## (110) B2 GdCd surface
r²SCAN results
work function: 3.49 eV

## (11-1) monoclinic Ti8W2Os surface [C2/m]
r²SCAN results
work function: 3.17 eV

## (011) orthorhombic Nb3GaC surface [Cmcm]
r²SCAN results
work function: 3.95 eV

## (11-1) monoclinic Pt2Bi5 surface [C2/c]
r²SCAN results
work function: 4.17 eV